Computed values

PBEsol run on a 5-atom Rh cluster on Ru(0001), unreacted with the surface (remark: the same calculation in r2SCAN+rVV10 missed its lab check) finished: energy of the heaped or upright form less the flat-lying form = 1.57 eV